DFT results

| Formula | Space group | Case | Method | Remark | Result |
|---|---|---|---|---|---|
| one Ni interstitial in carbon-doped oxide (SiCOH) with one in four bridges being CH2 | - | q = +1, mean over supercells | r2SCAN | the glass is a bond-switching model | Bader charge on the nickel (Ni) atom at the migration transition state 0.76 e; M_tot (migration transition state) 1 Bohr magnetons; closest-atom distance from Ni in the transition-state configuration for migration 1.76 angstrom; host strain energy at the saddle point of the hop 0.70 eV |
| Al1 Sc1 | Pm-3m | Ni diffusing by the vacancy mechanism, occupying the Al lattice site, associated with a missing Al atom | r2SCAN | - | QTAIM charge of Ni in the ground-state configuration -1.81 e; Ni magnetic moment in the lowest-energy configuration 0.53 Bohr magnetons; ground-state relaxation volume -10.3 Å^3; shortest Ni–Sc interatomic distance in the most stable configuration 2.73 angstrom; shortest Ni–Al interatomic distance in the most stable configuration 3.14 angstrom |
| Ru | P6_3/mmc | substitutional Ni dopant, 96-atom host supercell | r2SCAN | - | Bader charge on Ni 0.02 e; shortest nickel-ruthenium distance 2.63 angstrom; distance of the nickel atom from its nominal lattice position 0.00 angstrom; nearest-neighbour coordination of nickel 12; defect relaxation volume -2.4 Å^3; average principal value of the force-dipole tensor -5.0 eV |
| Ni2Al3 | P-3m1 | D513 structure | r2SCAN | - | net Bader charge of Ni on the site with 8 Al and 3 Ni nearest neighbors -2.66 e; net Bader charge of Al on the site with 6 Ni and 6 Al nearest neighbors 1.83 e; net Bader charge of Al on the site with 5 Ni and 6 Al nearest neighbors 1.74 e |
| N1 Nb1 | P-6m2 | Ni diffusing by the vacancy mechanism, occupying the Nb lattice site, associated with a missing Nb atom | r2SCAN | - | QTAIM charge of Ni in the ground-state configuration 0.63 e; Ni magnetic moment in the lowest-energy configuration 0 Bohr magnetons; ground-state relaxation volume -5.2 Å^3; shortest Ni–N interatomic distance in the most stable configuration 1.88 angstrom |
| excess Ni atom in non-crystalline InGaZnO4 | - | q = +3, mean over supercells | r2SCAN | a learned potential made the glass; an electronic state is unsure; charge or spin leaves the guest in some cells | Bader charge on the nickel (Ni) atom at the migration transition state 1.25 e; M_tot (migration transition state) 3 Bohr magnetons; closest-atom distance from Ni in the transition-state configuration for migration 1.85 angstrom; host strain energy at the saddle point of the hop 5.01 eV |
| an extra Ni atom in amorphous As2Se3 | - | charge +1, mean over cells | r2SCAN | a learned potential made the glass | Bader charge on the nickel (Ni) atom at the migration transition state 0.43 e; M_tot (migration transition state) 1 Bohr magnetons; closest-atom distance from Ni in the transition-state configuration for migration 2.29 angstrom; host strain energy at the saddle point of the hop 1.29 eV |
| Rh | Fm-3m | brittle cleavage along a (111) sheet of Ni solutes occupying Rh lattice sites, Ni coverage 4.0 atoms nm⁻² or 1 per 4 primitive 1×1 cells, no net cell charge, cleavage through a 2.19 Å interlayer gap, Ni on the relaxed free surface after separation | r2SCAN | r2SCAN probably overstates the clean faces' magnetism | Bader charge on Ni 0.24 e; shortest nickel-rhodium distance 2.612 angstrom; Ni height above the topmost host atom -0.04 angstrom; Ni site moment, m(Ni) 1.12 Bohr magnetons |
| excess Ni atom in non-crystalline La2Si2O7 | - | charge state q = +2, lowest-energy site per supercell, averaged over supercells | r2SCAN | a learned potential made the glass | Bader charge of Ni 1.14 e; total spin magnetic moment 1 Bohr magnetons |
| added nickel atom in borosilicate glass with B:Si = 4:15 | - | charge state q = 0, lowest-energy site per supercell, averaged over supercells | r2SCAN | the glass is a bond-switching model | Bader charge of Ni 0.27 e; total spin magnetic moment 0.0 Bohr magnetons |
| C1 Mo1 | P-6m2 | Ni diffusing by the vacancy mechanism, occupying the Mo lattice site, associated with a missing Mo atom | r2SCAN | - | QTAIM charge of Ni in the ground-state configuration 0.51 e; Ni magnetic moment in the lowest-energy configuration 0 Bohr magnetons; ground-state relaxation volume -3.9 Å^3; shortest Ni–C interatomic distance in the most stable configuration 2.02 angstrom |